First-principles data

RPBE//r²SCAN+rVV10 predicts that F- and NH-bearing amorphous Si3N4, restructured, with 1.7 HF/nm² adsorbed (periodic surface cell, 1.16 nm² in area) (remark: a rebuilt layer, which a real surface needn't reach; one patch of a glass that a learned potential made) has a shift of the vacuum level from the unmodified surface (against the potential deep in the slab) of -0.35 eV.

r²SCAN+rVV10 predicts that surface-hydroxylated m-ZrO2(001) having 7.5 bridging hydroxyls (OH) per nm² and then taking up 1.9 HCl/nm² (periodic surface cell, 1.07 nm² in area) has a shift of the vacuum level from the unmodified surface (against the potential deep in the slab) of 0.55 eV.

r²SCAN+rVV10 gives Si(111), with one H on each top Si atom, after adsorbing 5.2 HF per nm² (1.15 nm² cell) (remark: a rebuilt layer, which a real surface needn't reach; this method missed its lab check on level shifts) a shift of the vacuum level from the unmodified surface (against the potential deep in the slab) of 0.92 eV.

r²SCAN+rVV10 predicts that initially bare Cu2O(111), after replacing 4.8 O per nm² by 2 Cl each (periodic surface cell, 1.24 nm² in area) (remark: a rebuilt layer, which a real surface needn't reach) has a shift of the vacuum level from the unmodified surface (against the potential deep in the slab) of 0.69 eV.

RPBE//r²SCAN+rVV10 gives HCl-covered hexagonal La2O3(0001) (5.8 HCl per nm², starting from the bare surface) (periodic surface cell, 1.20 nm² in area) (remark: a rebuilt layer, which a real surface needn't reach) a shift of the vacuum level from the unmodified surface (against the potential deep in the slab) of 1.23 eV.

HSE06//r²SCAN+rVV10 gives Ge(100)-(2×1):H (one H on each dimer atom) after adsorbing 2.3 HF per nm² (periodic surface cell, 1.28 nm² in area) (remark: a rebuilt layer, which a real surface needn't reach; r2SCAN+rVV10 missed its lab check on level shifts) a shift of the vacuum level from the unmodified surface (against the potential deep in the slab) of 0.49 eV.

rev-vdW-DF2//r²SCAN+rVV10 gives SrO-terminated tetragonal SrTiO3(001), initially bare, with 5.0 O per nm² each replaced by 2 Br (periodic surface cell, 1.21 nm² in area) (remark: a rebuilt layer, which a real surface needn't reach) a shift of the vacuum level from the unmodified surface (against the potential deep in the slab) of 2.14 eV.

RPBE//r²SCAN+rVV10 predicts that Si0.5Ge0.5(100)-p(2×2) buckled dimers + 3.3 Cl/nm² (adsorbed on the bare surface) (periodic surface cell, 1.23 nm² in area) (remark: one random arrangement of the alloy; r2SCAN+rVV10 missed its lab check on level shifts) has a shift of the vacuum level from the unmodified surface (against the potential deep in the slab) of 0.64 eV.

RPBE//r²SCAN+rVV10 gives hydroxylated bixbyite Y2O3(111), with 3.1 bridging OH per nm², after replacing 1.0 OH per nm² by Br (periodic surface cell, 1.94 nm² in area) a shift of the vacuum level from the unmodified surface (against the potential deep in the slab) of 0.76 eV.

r²SCAN+rVV10 predicts that α-Al2O3(1-102) (initially bare) at a coverage of 0.8 HBr/nm² (periodic surface cell, 1.22 nm² in area) has a shift of the vacuum level from the unmodified surface (against the potential deep in the slab) of 0.54 eV.

rev-vdW-DF2//r²SCAN+rVV10 predicts that 4H-SiC(11-20) with 7.5 H per nm² adsorbed onto the initially bare surface (periodic surface cell, 1.07 nm² in area) (remark: r2SCAN+rVV10 missed its lab check on level shifts) has a shift of the vacuum level from the unmodified surface (against the potential deep in the slab) of -0.57 eV.

rev-vdW-DF2//r²SCAN+rVV10 gives Br-substituted rutile SnO2(110) (initially bare, 7.0 O/nm² replaced, 2 Br per O) (periodic surface cell, 1.29 nm² in area) (remark: a rebuilt layer, which a real surface needn't reach; sensitive to the slab's thickness) a shift of the vacuum level from the unmodified surface (against the potential deep in the slab) of -0.17 eV.

rev-vdW-DF2//r²SCAN+rVV10 predicts that F/AlN(10-10) with 8.6 F atoms nm⁻² adsorbed on the originally clean surface (periodic surface cell, 0.93 nm² in area) (remark: a rebuilt layer, which a real surface needn't reach) has a shift of the vacuum level from the unmodified surface (against the potential deep in the slab) of 3.10 eV.

RPBE//r²SCAN+rVV10 gives a rearranged form of fluorinated β-Ga2O3(010), with terminal F and bridging F, after replacing 0.7 O per nm² by 2 F each (1.37 nm² cell) (remark: a rebuilt layer, which a real surface needn't reach) a shift of the vacuum level from the unmodified surface (against the potential deep in the slab) of 0.10 eV.

HSE06//r²SCAN+rVV10 predicts that initially bare α-MoO3(010), after adsorbing 10.8 HBr per nm² (1.29 nm² cell) (remark: a rebuilt layer, which a real surface needn't reach; the slab may be too thin) has a shift of the vacuum level from the unmodified surface (against the potential deep in the slab) of -0.99 eV.

rev-vdW-DF2//r²SCAN+rVV10 gives surface-hydroxylated m-HfO2(001) having 7.6 bridging hydroxyls (OH) per nm² and then taking up 0.9 HCl/nm² (periodic surface cell, 1.05 nm² in area) a shift of the vacuum level from the unmodified surface (against the potential deep in the slab) of -0.02 eV.